TM gives lanthanum aluminate (No. 15) (remark: doubtful: it includes the strain energy of another functional's geometry) an E_f of -3.28 eV atom⁻¹. In experiments on La2Al2O6 (R-3c), the formation enthalpy is -3588 kJ/mol, or -3.7185 eV/atom (298 K).

r2SCAN+SOC gives the (101) surface of Ba4AgIn (P4/mmm) (15.9 Å film) a density of states within about 0.2 eV of the Fermi energy of 1.068 states/eV per atom.

PBEsol predicts that Ga2 La5 (No. 72) has a volume of 28.6 Å3/atom.

r2SCAN+SOC gives the (100) surface plane of Ir5 Mo1 (No. 12) (thickness t = 12.2 Å) an E_vac − E_F of 4.85 eV.

r2SCAN predicts that the (010) surface plane of Mo3 Nb2 Ta1 (No. 65) (thickness t = 4.6 Å) has an average nearest-neighbor distance of 2.626 angstrom, a slab thickness between the outermost nuclei of 2.333 angstrom and a shortest interatomic distance of 2.497 angstrom.

HSE06 predicts that a neutral Mo vacancy (site 2 of 3) in Nb6Mo5Co (C2/m) (24-atom cell) has a density of states within about 0.4 eV of the Fermi energy of 0.556 states/eV per atom.

PET-OMAD-S (machine-learned potential) predicts that Al at the In position (site 2 of 2) in ordered In0.75Ga0.25As (No. 25) (site fraction 1/12) has a substitution energy of -0.42 eV.

rVV10 gives a sheet of CuGeO3 (C2/m) (2 layers) (remark: not the ground state) a cleaving energy of 0.52 J/m2.

PBEsol predicts that In at the Al position (next to 2 As and 2 P) in Al2 As3 Ga2 P1 (No. 38) (site fraction 1/8) has a substitution energy of 0.60 eV.

BEEF-vdW gives a (010)-oriented film of Al7 Ga2 W2 (approximately 12 Å thick, indexed in the unit cell of the ordered structure) a density of states within about 0.2 eV of the Fermi energy of 0.518 states/eV per atom.

HSE06 gives Li substituting for Pd (next to 10 Pd and 2 Sn) in Pd5Sn (R32) (1 in 20) a density of states within about 0.4 eV of the Fermi energy of 0.406 states/eV per atom.

r2SCAN predicts that WC-type vanadium nitride (No. 187) has a computed band gap E_g of 0.00 eV. Measurements on VN (NaCl type, Fm-3m) find a band gap of 0 eV (a metal, no gap).

HSE06 gives a neutral S-on-Te antisite (site 4 of 6) in Cd8SSeTe6 (R3m) (48-atom cell) an average outward displacement of the defect's nearest neighbors of -0.223 angstrom and a maximum host-atom displacement of 0.227 angstrom.

HSE06 gives ordered Sn0.375Si0.125Ge0.5 (No. 8) a density of states within about 0.4 eV of the Fermi energy of 0.044 states/eV per atom.

r2SCAN predicts that a neutral interstitial C atom in B4 Co1 Fe6 Mn1 (No. 35) (36-atom supercell, referenced to the pure elements) has a formation enthalpy of 2.98 eV.

r2SCAN gives the (100) surface plane of Al2 Fe3 (No. 43) (thickness t = 6.4 Å) (remark: doubtful: it includes the strain energy of another functional's geometry) an E_surf of 1.88 J/m2.